Compound  Symmetry  Case  Theory  Remark  Result
initially bare ZrN(100) with 2.4 × 10¹⁴ N cm⁻² replaced by O  -  0.84 nm² surface cell  RPBE//r²SCAN+rVV10  -  WF 2.16 eV; ΔΦ relative to the unmodified surface 0.03 eV
CoSi$_2$  Fm$\bar{3}$m  unsupported 1.13-nm-thick nanosheet with (110) faces, made, 6-atomic-layer slab, ordered H adsorption on the top side at a coverage of 5 × 10¹⁴ atoms/cm²  r2SCAN  this method missed its lab check on elements' work functions  average work function of the top and bottom surfaces 4.93 eV